| Compound | Case | Method | Remark | Vertical transition level (+4 → +3) relative to the valence band maximum [eV] | EC − Et, vertical transition +4 → +3 [eV] |
|---|---|---|---|---|---|
| non-crystalline Ti33.33O66.67 | Pt_i defect, site average | hybrid DFT (HSE06) | this method missed its lab check; a learned potential made the glass; only 2 of 6 sites gave a value | 3.02 | 1.25 |